Simulation summary

We ran r2SCAN on AgAl2 (Pmmn) and found that its CIELAB lightness L* is 90, its CIE 1976 a* coordinate is 2, its b* value is -1 and its C* (CIELAB color) is 3.

We ran r2SCAN on the Pd-Ga compound Pd3Ga (Cmcm) and found that its CIELAB lightness L* is 82, its CIE 1976 a* coordinate is 0.00, its b* value is 5 and its C* (CIELAB color) is 5.

We ran r2SCAN on silver gold antimonide (Ag6Au5Sb) (Immm) and found that its CIELAB lightness L* is 89, its CIE 1976 a* coordinate is -2, its b* value is 7 and its C* (CIELAB color) is 7.

We ran r2SCAN on yttrium scandium boride (YSc2B6) (P6/mmm) and found that its CIELAB lightness L* is 68, its CIE 1976 a* coordinate is -2, its b* value is -3 and its C* (CIELAB color) is 4.

When calcium ruthenium iridium silicide (CaRuIrSi2) (I-4m2) is calculated with r2SCAN, the CIELAB lightness L* is 75, the CIE 1976 a* coordinate is -3, the b* value is 10 and the C* (CIELAB color) is 11.

We ran r2SCAN+rVV10 on the Ba-Mg-In-Bi compound Ba2MgIn2Bi4 (C2/m) and found that its CIELAB lightness L* is 75, its CIE 1976 a* coordinate is -1, its b* value is 1 and its C* (CIELAB color) is 2.

We ran r2SCAN on calcium palladium silicide (CaPdSi2) (Cmcm) and found that its CIELAB lightness L* is 68, its CIE 1976 a* coordinate is 5, its b* value is 4 and its C* (CIELAB color) is 7.

We ran r2SCAN on barium gold silicide (BaAu6Si) (R-3m) and found that its CIELAB lightness L* is 82, its CIE 1976 a* coordinate is -4, its b* value is 3 and its C* (CIELAB color) is 5.

We ran r2SCAN on the Lu-Ni-Zn compound LuNiZn4 (P-6m2) and found that its CIELAB lightness L* is 77, its CIE 1976 a* coordinate is 0.00, its b* value is 1 and its C* (CIELAB color) is 1.

We ran r2SCAN on the Y-Ag-Al compound Y2Ag6Al (P-3m1) and found that its CIELAB lightness L* is 90, its CIE 1976 a* coordinate is -4, its b* value is 13 and its C* (CIELAB color) is 13.

We ran r2SCAN on the Mo-Mn compound Mo3Mn (Pm-3n) and found that its CIELAB lightness L* is 84, its CIE 1976 a* coordinate is 1, its b* value is 2 and its C* (CIELAB color) is 3.

We ran r2SCAN+rVV10 on Sr2Eu2P2O (I4/mmm) and found that its CIELAB lightness L* is 57, its CIE 1976 a* coordinate is 1, its b* value is -7 and its C* (CIELAB color) is 7.

When rubidium gold telluride (RbAuTe) (P63/mmc) is calculated with r2SCAN+rVV10, the CIELAB lightness L* is 55, the CIE 1976 a* coordinate is 1, the b* value is -4 and the C* (CIELAB color) is 4.

When the Zn-In-Bi compound ZnIn9Bi2 (P4/mmm) is calculated with r2SCAN, the CIELAB lightness L* is 94, the CIE 1976 a* coordinate is 0.00, the b* value is 0.00 and the C* (CIELAB color) is 0.00.

We ran r2SCAN on the Ti-Nb-Zn compound TiNb2Zn (P4/mmm) and found that its CIELAB lightness L* is 81, its CIE 1976 a* coordinate is 0.00, its b* value is 1 and its C* (CIELAB color) is 1.

We ran r2SCAN+rVV10 on lanthanum phosphide (La4P3) (R-3m) and found that its CIELAB lightness L* is 61, its CIE 1976 a* coordinate is -3, its b* value is -5 and its C* (CIELAB color) is 6.

We ran r2SCAN on Sc3Rh4Ga2 (P-3m1) and found that its CIELAB lightness L* is 75, its CIE 1976 a* coordinate is 4, its b* value is 6 and its C* (CIELAB color) is 7.

When CeMo2Si2C (P4/mmm) is calculated with r2SCAN, the CIELAB lightness L* is 77, the CIE 1976 a* coordinate is 1, the b* value is 2 and the C* (CIELAB color) is 2.

When Ta2Ru5Ge (Pbam) is calculated with r2SCAN, the CIELAB lightness L* is 78, the CIE 1976 a* coordinate is 0.00, the b* value is -4 and the C* (CIELAB color) is 4.

When La2InSn8 (P4/mmm) is calculated with r2SCAN, the CIELAB lightness L* is 88, the CIE 1976 a* coordinate is -1, the b* value is 2 and the C* (CIELAB color) is 2.

We ran r2SCAN on VRuRh6 (P4/mmm) and found that its CIELAB lightness L* is 90, its CIE 1976 a* coordinate is 0.00, its b* value is 0.00 and its C* (CIELAB color) is 1.

When the Mg-Cu-Al compound MgCuAl3 (Pnma) is calculated with r2SCAN, the CIELAB lightness L* is 88, the CIE 1976 a* coordinate is 1, the b* value is -2 and the C* (CIELAB color) is 3.

We ran r2SCAN+rVV10 on the Mg-In-Bi compound Mg2InBi2 (P4/mbm) and found that its CIELAB lightness L* is 87, its CIE 1976 a* coordinate is -2, its b* value is 0.00 and its C* (CIELAB color) is 2.

When Co3GaAl2 (P4/mmm) is calculated with r2SCAN, the CIELAB lightness L* is 77, the CIE 1976 a* coordinate is -1, the b* value is 10 and the C* (CIELAB color) is 10.

We ran r2SCAN on the Zr-Au-Al compound Zr3Au2Al (P4/mmm) and found that its CIELAB lightness L* is 79, its CIE 1976 a* coordinate is 1, its b* value is 11 and its C* (CIELAB color) is 11.

When Sc6Mg7 (R-3m) is calculated with r2SCAN, the CIELAB lightness L* is 77, the CIE 1976 a* coordinate is 1, the b* value is 8 and the C* (CIELAB color) is 8.

When titanium sulfide (Ti5S4) (I4/m) is calculated with r2SCAN, the CIELAB lightness L* is 76, the CIE 1976 a* coordinate is -3, the b* value is 4 and the C* (CIELAB color) is 5.

We ran r2SCAN on strontium copper oxide (Sr3Cu2O7) (I4/mmm) and found that its CIELAB lightness L* is 75, its CIE 1976 a* coordinate is 4, its b* value is 8 and its C* (CIELAB color) is 9.

When NbRhIn (P63/mmc) is calculated with r2SCAN, the CIELAB lightness L* is 82, the CIE 1976 a* coordinate is 1, the b* value is 0.00 and the C* (CIELAB color) is 1.

We ran r2SCAN on the Fe-Co compound Fe2Co (Cmmm) and found that its CIELAB lightness L* is 78, its CIE 1976 a* coordinate is 0.00, its b* value is 1 and its C* (CIELAB color) is 1.

We ran r2SCAN on the Y-Pt-Sn compound YPt9Sn2 (P4/mmm) and found that its CIELAB lightness L* is 82, its CIE 1976 a* coordinate is -3, its b* value is -1 and its C* (CIELAB color) is 3.

When La2Pd2SiAs (P-6m2) is calculated with r2SCAN, the CIELAB lightness L* is 66, the CIE 1976 a* coordinate is 12, the b* value is -1 and the C* (CIELAB color) is 12.